Within r2SCAN meta-GGA, YWO4 (Cmmm) (under biaxial strain of +3% in the (010) plane) is found to have a longest distance from W to its first shell of neighbours of 2.072 Å and a strain normal to the (010) plane of -1.442 %.

Within r2SCAN meta-GGA, Ta5W2 (C2/m) (-0.5% biaxial strain in the (001) plane) is found to have a longest distance from W to its first shell of neighbours of 2.815 Å and a strain normal to the (001) plane of 0.469 %.

Within r2SCAN meta-GGA, W2Mo2Ni (P1) (under biaxial strain of -1.5% in the (001) plane) is found to have a longest distance from W to its first shell of neighbours of 3.171 Å and a strain normal to the (001) plane of 2.085 %.

NbWCN (Pm) (-1.5% biaxial strain in the (001) plane) was studied in r2SCAN meta-GGA, where its longest distance from W to its first shell of neighbours equals 2.102 Å and its strain normal to the (001) plane equals 1.123 %.

Within r2SCAN meta-GGA, Ta11W (Cmmm) (+3% biaxial strain in the (001) plane) is found to have a longest distance from W to its first shell of neighbours of 2.862 Å and a strain normal to the (001) plane of -3.361 %.

Within r2SCAN meta-GGA, VW3O8 (Immm) is found to have a longest distance from W to its first shell of neighbours of 2.091 Å.

WInO4 (Cmmm) was studied in r2SCAN meta-GGA, where its longest distance from W to its first shell of neighbours equals 2.037 Å.

NbWRu2Ni4Si10 (C2) (under an applied pressure of 1.5 GPa) was studied in r2SCAN meta-GGA, where its longest distance from W to its first shell of neighbours equals 2.908 Å and its change in volume equals -0.807 %.